Simulation summary

formula	case	theory	remark	result
reaction PtBr(CO)2(g) + e⁻ → Pt(CO)2⁺(g) + Br(g) + 2e⁻	-	r²SCAN-D4//ωB97X-D3(BJ)	not checked against measurements	reaction threshold energy from thermochemistry at 0 K 11.17 eV
antiparallel two-layer stack with the lower InSe layer on AbbA sites and the upper CdBr2 layer on CbA sites	stacking written from the bottom layer up, anion sites capitalized, lattice mismatch fully accommodated by strain	r²SCAN+rVV10	not checked against measurements	stacking energy relative to AbbA BaC 1.34 meV per unit cell; spacing of the atomic planes bounding the van der Waals gap 3.165 Å; potential step ΔV (upper minus lower vacuum) 77.4 mV; frequency of the shearing vibration between rigid layers 12.9 cm⁻¹; rigid-layer breathing mode frequency 23.7 cm⁻¹; sheet density of electrons donated by the lower layer to the upper layer -1.95 ×10¹² cm⁻²
amorphous InGaZnO4 cooled from the melt at 3 K/ps	O atom (bonded to 1 Ga and 3 Zn; 2.08 Å from the defect) at interstitial H (charge -1; as a hydroxyl; nearest metals Ga at 2.4 Å, Ga at 2.5 Å, Zn at 2.5 Å, Ga at 2.8 Å and In at 2.8 Å)	r²SCAN	not checked against measurements; a learned potential made the glass; the structure isn't a minimum in HSE06; metals trap two of the electrons, and in HSE06 such forms are almost never as stable as charge +1; includes a lasting rearrangement of the glass; without the cell's charged background, about 0.2 eV higher per unit of positive charge; with the core hole its sign may differ	initial-state O 1s core-level shift (CLS) from the mean O binding energy in the defect-free film 0.38 eV; O 1s binding energy shift without final-state effects, relative to the same atom in the absence of the defect 0.17 eV
gas-phase reaction HfCl4 + B(OH)(OSiH3)2 → Hf(OB(OSiH3)2)Cl3 + HCl	second reactant: a molecular model of boron's hydroxyl; surface modeled: silica	ωB97X-D3(BJ)	-	ΔrS(298 K, 1 bar) -14.6 J/(mol K); zero-point energy correction to the reaction enthalpy -12.0 kJ mol⁻¹